Computed values

r2SCAN+U gives CrMnO12V4 (P1) a bulk modulus of 69 GPa.
DFT (r2SCAN) predicts that MnPt5Ag2 (I4/mmm) has a Mn 3d projected DOS at the Fermi level (states/eV per Mn atom) of 0.21, a Pt 5d projected DOS at the Fermi level (states/eV per Pt atom) of 0.71 and an Ag 4d projected DOS at the Fermi level (states/eV per Ag atom) of 0.092.